At the AM05 level, Ga2Te5 (I4/m) (-1.2% uniaxial strain along [001]) shows an energy difference ΔE with respect to the unstrained lattice of 0.820 meV per atom and an applied uniaxial stress (σ > 0 for tension) of -0.675 GPa.
According to MACE-MPA-0 (machine-learned potential), La3CuSnSe7 (P63) (-2.4% biaxial strain in the (0001) plane) has an energy difference ΔE with respect to the unstrained lattice of 3.828 meV per atom and a mean in-plane stress (negative in compression) of -0.781 GPa.
According to TM, MgSiO3 post-perovskite (Cmcm) (+1.12% shear strain between [010] and [100]) has an energy difference ΔE with respect to the unstrained lattice of 0.301 meV per atom and a τ_shear of 1.049 GPa.
At the PET-MAD-S 1.6 (machine-learned potential) level, bronze-phase TiO2 (+0.5% uniaxial strain along [010]) shows an energy difference ΔE with respect to the unstrained lattice of 0.214 meV per atom and an applied uniaxial stress (σ > 0 for tension) of 1.142 GPa.
According to PET-MAD-S 1.6 (machine-learned potential), MgYAu2Cd2 (P-3m1) (+1.5% biaxial strain in the (0001) plane) has an energy difference ΔE with respect to the unstrained lattice of 5.262 meV per atom and a mean in-plane stress (negative in compression) of 2.585 GPa.
According to DFT-r2SCAN, Sc3YO8 (Cm) (+1.6% biaxial strain in the (010) plane) has an energy difference ΔE with respect to the unstrained lattice of 4.860 meV per atom and a mean in-plane stress (negative in compression) of 4.409 GPa.
At the DFT-PBEsol level, AuNa3O (Pm-3m) (+3% biaxial strain in the (001) plane) shows an energy difference ΔE with respect to the unstrained lattice of 7.384 meV per atom and a mean in-plane stress (negative in compression) of 1.989 GPa.
At the optB88-vdW level, rutile GeO2 (P4_2/mnm) (-2.25% biaxial strain in the (110) plane, other dimensions held) shows an energy difference ΔE with respect to the unstrained lattice of 19.16 meV per atom and a mean in-plane stress (negative in compression) of -14.42 GPa.
At the r²SCAN+D3(BJ)-ATM level, In3Ga2As4Sb (R3m) (+2% biaxial strain in the (0001) plane) shows an energy difference ΔE with respect to the unstrained lattice of 8.024 meV per atom and a mean in-plane stress (negative in compression) of 2.291 GPa.
According to DFT-PBEsol, TiSi2C3 (P6_3mc) (+1% uniaxial strain along [0001]) has an energy difference ΔE with respect to the unstrained lattice of 1.317 meV per atom and an applied uniaxial stress (σ > 0 for tension) of 3.838 GPa.
According to PBEsol+D3(BJ), TlRbCs2Cl4 (I4/mmm) (-2% uniaxial strain along [001]) has an energy difference ΔE with respect to the unstrained lattice of 2.514 meV per atom and an applied uniaxial stress (σ > 0 for tension) of -1.170 GPa.
According to DFT-r2SCAN, Pb5S3Se2 (R-3m) (-4.5% uniaxial strain along [0001]) has an energy difference ΔE with respect to the unstrained lattice of 8.790 meV per atom and an applied uniaxial stress (σ > 0 for tension) of -2.152 GPa.